DFT results

Calculations on CaZnGe (F-43m) (in the unit cell of CaZnSn) with DFT (r2SCAN) yield a density of states within about 0.2 eV of the Fermi level of 0.077 states/eV per atom.
Calculations on Ta3NbN2 (P3m1) with DFT (PBEsol) yield a density of states within about 0.2 eV of the Fermi level of 0.385 states/eV per atom, a shear modulus (Hill average) of 128.7 GPa, a Young's modulus (Hill average) of 334.1 GPa, an elastic constant C11 of 457.3 GPa, an elastic constant C12 of 128.7 GPa and an elastic constant C13 of 217.9 GPa.
Calculations on ordered Hf0.5Zr0.5N (I41/amd) with SOGGA yield a density of states within about 0.2 eV of the Fermi level of 0.293 states/eV per atom.
With hybrid DFT (HSE06), we obtain for CaAuAs (P-6m2) a density of states within about 0.2 eV of the Fermi level of 0.174 states/eV per atom and a mean Fermi velocity of 6.030 10⁵ m/s.
Calculations on YAg5 (F-43m) with DFT (r2SCAN) yield a density of states within about 0.2 eV of the Fermi level of 0.562 states/eV per atom.
With DFT (LDA), we obtain for BaZnCu (P-6m2) a density of states within about 0.2 eV of the Fermi level of 0.612 states/eV per atom and a mean Fermi velocity of 5.697 10⁵ m/s.
With DFT (PBEsol), we obtain for Pb5Si3 (Pm) a density of states within about 0.2 eV of the Fermi level of 0.239 states/eV per atom.
With revTPSS, we obtain for BaSb2O6 (P4/mmm) (under biaxial strain of +1% in the (001) plane) a density of states within about 0.2 eV of the Fermi level of 0.229 states/eV per atom.
Calculations on YRhZn (Cmcm) with r²SCAN+SOC yield a density of states within about 0.2 eV of the Fermi level of 0.479 states/eV per atom.
Calculations on MoNi3 (P63/mmc) with DFT (r2SCAN) yield a density of states within about 0.2 eV of the Fermi level of 0.965 states/eV per atom.
With optB86b-vdW, we obtain for Rh3Co (Pm-3m) a density of states within about 0.2 eV of the Fermi level of 1.567 states/eV per atom, a mean Fermi velocity of 3.407 10⁵ m/s, a spin polarisation near the Fermi level of 2.57 % and a largest spin moment on one atom of 1.777 μB.
With DFT (PBEsol), we obtain for InCuSb (F-43m) (remark: doubtful) a density of states within about 0.2 eV of the Fermi level of 0.437 states/eV per atom and a mean Fermi velocity of 9.783 10⁵ m/s.